Cl2SiY2 [P-3m1, #164], absolute temperature 300 K / r²SCAN+rVV10 / lattice thermal conductivity (κl) along [100]: 11 W m⁻¹ K⁻¹ / κph ∥ b: 11 W m⁻¹ K⁻¹ / κL,c: 1.3 W m⁻¹ K⁻¹
F6O4SrZr3 [Fm-3m, #225], absolute temperature 300 K / r²SCAN / lattice thermal conductivity κL: 3.2 W m⁻¹ K⁻¹ / monoisotopic lattice thermal conductivity: 3.2 W m⁻¹ K⁻¹ / lattice thermal conductivity at a grain size of 100 nm: 2.7 W m⁻¹ K⁻¹ / lattice thermal diffusivity: 1.1 mm²/s / isochoric volumetric heat capacity: 2.85 MJ/(m³ K) / heat-capacity-weighted anharmonic linewidth (% of frequency): 2.2
Cu2NiO2 [C2/c, #15], absolute temperature 300 K / r²SCAN+U / lattice thermal conductivity (κl) along [100]: 4.5 W m⁻¹ K⁻¹ / κph ∥ b: 3.2 W m⁻¹ K⁻¹ / κL,c: 6.7 W m⁻¹ K⁻¹
Ca2GeBr6 [P-31m], at 300 K / r²SCAN+rVV10 / lattice thermal conductivity (κl) along [100]: 1.8 W m⁻¹ K⁻¹ / κph ∥ b: 1.8 W m⁻¹ K⁻¹ / κL,c: 0.51 W m⁻¹ K⁻¹